Simulation summary

Crystal & Symmetry & Functional & n (E ∥ a, λ = 589 nm) & RI at 589 nm (along b) & c-axis refractive index at 589 nm \\
\hline
TaWO₄ & Cmmm & r²SCAN+U shifted to the HSE06 gap & 3.69 & 2.73 & 2.83 \\
BaMo₂F₈ & Immm & r²SCAN+U shifted to the HSE06 gap & 1.66 & 1.62 & 1.69 \\